| compound | symmetry | system | theory | strain averaged over the two transverse directions [%] |
|---|---|---|---|---|
| NaYbS2 | R-3m, No. 166 | uniaxial [0001] strain of -1% | r2SCAN meta-GGA | 0.178 |